DFT results

At the LDA level, IrSnSe₄ (P2/m) (remark: doubtful: it includes the strain energy of another functional's geometry) shows a formation energy of -0.36 eV per atom.